First-principles data

Holes in KVO2(SeO4)·3H2O in P21 was studied in r2SCAN + spin-orbit coupling (remark: The holes are so heavy that they may hop rather than move in bands, which the calculation assumes), where its Seebeck coefficient at 900 K (doping 1e+18 per cm³) equals 844 μV/K, its Seebeck coefficient at 900 K (doping 1e+19 per cm³) equals 646 μV/K, its Seebeck coefficient at 900 K (doping 1e+20 per cm³) equals 447 μV/K and its Seebeck coefficient at 900 K (doping 1e+21 per cm³) equals 250 μV/K.
Within r2SCAN + spin-orbit coupling, electrons in paralaurionite (ClHOPb) is found to have a highest power factor over relaxation time (300 K) of 6.8 ×10¹⁰ W/(m K² s), a highest power factor over relaxation time (600 K) of 16 ×10¹⁰ W/(m K² s) and a highest power factor over relaxation time (900 K) of 24 ×10¹⁰ W/(m K² s).